Crystal & Symmetry & System & Method & Result \\
\hline
Ta₂BeB₂ & P4/mbm, no. 127 & - & r2SCAN & magnetic moment 0.0 Bohr magnetons per atom \\
Rb₃Ba₄AgHf₂Zr₂Nb₄O₂₄ & Cmm2, no. 35 & - & r2SCAN & magnetic moment 0.0 Bohr magnetons per atom \\
NaMn2Ge2 & I4/mmm & - & PBEsol & phonon contribution to the resistivity at T = 300 K along the best-conducting axis 32.88 μΩ cm; absolute value of the average spin polarisation of the phonon-limited current 0.00 %; maximum current spin polarization in any direction (electron–phonon scattering only) 0.00 % \\
TiTa₂O₆ & P4₂/mnm, no. 136 & spin-unpolarized & r2SCAN & volume per atom 11 Å3/atom \\